Simulation summary

AsTeSe$_{3}$(012) (space group P2$_{1}$/m, No. 11) | r²SCAN+rVV10 (remark: perhaps lowered by a distortion) | surface energy γ: 0.16 J m-2